Simulation summary

Within DFT-r2SCAN, a freestanding 1.13-nm-thick (110)-oriented thin film of cubic cobalt disilicide (CoSi2) (space group Fm-3m) (6 atomic layers, with 5 N atoms/nm² adsorbed in an ordered layer on the top face) (remark: not checked against measurements; the adsorbed layer is unstable against desorbing as molecules) is found to have an adsorption energy per N atom (against ½ N2, negative if bound, without zero-point energy) of 0.02 eV.

A freestanding 1.24-nm-thick (111)-oriented thin film of cubic nickel disilicide (NiSi2) (space group Fm-3m) (12 atomic layers, both faces Si-terminated and cut 0.78 Å above the next Ni layer, with 8 N atoms/nm² adsorbed in an ordered layer on the top face) was studied in PBEsol on rescaled r2SCAN geometries (remark: not checked against measurements), where its adsorption energy per N atom (against ½ N2, negative if bound, without zero-point energy) equals 1.20 eV.

A freestanding 0.66-nm-thick (112)-oriented thin film of tetragonal niobium monophosphide (NbP) (space group I4_1md) (6 atomic layers, unlike faces with the top one Nb-terminated, with 3.4 N atoms/nm² adsorbed in an ordered layer on the top face) was studied in PBEsol on rescaled r2SCAN geometries (remark: not checked against measurements), where its adsorption energy per N atom (against ½ N2, negative if bound, without zero-point energy) equals -1.14 eV.